First-principles data

At the GGA-PBE level, the (11-20) surface of InGaMgO4 in R3m (8.5 Å film) shows an ionization energy of 6.0 eV. At the HSE03 level, the (11-20) face of trigonal Al3PAs2 in P3m1 (5.9 Å thick layer) shows an ionization energy of 5.8 eV. According to GGA-PBE, a sheet of PtS2 has an ionization energy of 6.3 eV. According to HSEsol, the (11-20) face of rhombohedral Al4C3 (8.3 Å thick layer) has an ionization energy of 5.3 eV. According to HSE06@PBE, the (110) surface of GaAlN2 in P4/mmm (12.4 Å film) has an ionization energy of 5.1 eV. At the HSE06@PBE level, the (100) surface of GaAlP2 in P-4m2 (9.6 Å film) shows an ionization energy of 6.0 eV. At the revPBE level, a (110) film of AlP (about 8 Å thick, with Sb for the outermost P) shows an ionization energy of 4.3 eV. According to HSE06@PBE, the (11-20) face of trigonal ordered Mg0.25Zn0.75S0.5Se0.5 in P3m1 (7.8 Å thick layer) has an ionization energy of 6.7 eV. At the GGA-PBE level, a neutral titanium vacancy (V_Ti) in a sheet of titanium gallium chloride TiGaCl6 (supercell of 32 atoms) shows an ionization energy of 7.7 eV. At the AM05 level, the (101) face of tetragonal Ge in I4/mmm (10.3 Å thick hydrogen-passivated film) shows an ionization energy of 4.2 eV. At the GGA-PBEsol level, the (11-20) face of rhombohedral ordered In0.6Al0.4P0.2As0.8 in R3m (4.2 Å thick layer) shows an ionization energy of 5.3 eV. According to GGA-PBEsol, the (010) face of monoclinic platinum palladium selenide PtPdSe4 in P21/c (11.8 Å thick layer) has an ionization energy of 4.6 eV. At the HSE level, the (110) face of monoclinic magnesium lead tin sulfide MgPb4SnS6 in P2/m (3.6 Å thick layer) shows an ionization energy of 4.1 eV. According to r²SCAN, a (10-10) film of ZnS (about 13 Å thick) has an ionization energy of 6.3 eV. According to HSE03, Se substituting for S (next to 1 Pt and 2 Sn) in a sheet of SnPt2S6 (1 in 18) (remark: doubtful) has an ionization energy of 6.5 eV. At the DFT-LDA level, the (100) face of tetragonal rubidium gallium fluoride RbGaF4 in I-4m2 (14.8 Å thick layer) shows an ionization energy of 8.8 eV. When In2O3 (Ia-3) is measured, the ionisation energy is 8.15 eV. At the PBE+D3(BJ) level, the (0001) face of rh-In2O3 (9.8 Å thick layer) shows an ionization energy of 6.5 eV. At the WC level, the (110) face of cubic titanium palladium silicide TiPdSi in F-43m (4.1 Å thick layer) shows an ionization energy of 4.1 eV. At the r²SCAN level, the (010) face of monoclinic ordered In0.25Al0.25Ga0.5P in Cm (9.9 Å thick layer) shows an ionization energy of 5.7 eV. According to DFT-LDA, the (11-20) face of rhombohedral Y4CdAs4S in R3m (6.8 Å thick layer) has an ionization energy of 4.1 eV. According to r2SCAN+D3(BJ), the (100) surface of InAl2Sb3 in Imm2 (8.9 Å film) has an ionization energy of 5.0 eV. At the HSE06@PBE level, the (010) face of orthorhombic magnesium cadmium sulfide MgCd2S3 in Imm2 (18.4 Å thick layer) shows an ionization energy of 6.9 eV. According to HSEsol, an atomically thin sheet of bismuth selenide Bi2Se3 has an ionization energy of 6.6 eV. At the r²SCAN level, the (001) surface of ThGeO4 in I41/a (5.7 Å film) shows an ionization energy of 6.9 eV.